DFT results

[PET-OMAD-S (machine-learned potential)] TaNbAsP [Pmm2], -1.6% uniaxial strain along [010]: V/N = 16.3 Å³ per atom
[PET-MAD-S 1.6 (machine-learned potential)] In2Sb2Se3Te3 [Imm2, No. 44]: V/N = 28.5 Å³ per atom
[WC] PbSnSeTe [P4/mmm]: V/N = 30.6 Å³ per atom
[MACE-MPA-0 (machine-learned potential)] InAl3SbAs3 [R3m, No. 160]: V/N = 26.1 Å³ per atom
[GGA-PBE] skutterudite LaOs4Sb12: V/N = 24.6 Å³ per atom
[r²SCAN] HfMoCSi [R3m, No. 160]: V/N = 14.2 Å³ per atom
[EAM (force field)] PdAg2 [Immm, No. 71], pressurized to 6 GPa: V/N = 15.4 Å³ per atom
[PET-OMAD-S (machine-learned potential)] Cd3SeTe2 [I-4m2]: V/N = 32.1 Å³ per atom